Simulation summary

We ran HSE06 at r2SCAN's lattice on a H interstitial complexed with a Hf vacancy in monoclinic hafnia (defect charge -1, O site with CN = 3, C1 point symmetry) (remark: the structure may be metastable in r2SCAN; the structure changed as it relaxed) and found that its d(H–O) at the defect is 0.968 angstrom, its d(H···O) from the defect H to the closest acceptor it faces is 2.254 angstrom and its oxygen–oxygen bond distance in the defect centre is 1.438 angstrom.